Calculated properties

HfRu$_2$In (space group P4/mmm) by rSCAN → density of states within about 0.2 eV of the Fermi level 0.531 states/eV per atom, mean Fermi velocity 4.467 10⁵ m/s
SrPdPt$_2$O$_6$ (space group Cmmm), biaxially strained by +1.5% in the (100) plane by AM05 → density of states within about 0.2 eV of the Fermi level 0.234 states/eV per atom
TiHg (space group Pmma), keeping the TiAu lattice by optB86b-vdW → density of states within about 0.2 eV of the Fermi level 1.207 states/eV per atom, mean Fermi velocity 2.178 10⁵ m/s
HfTa3Ga2N2 (space group P3m1) by HSE06 → density of states within about 0.2 eV of the Fermi level 0.293 states/eV per atom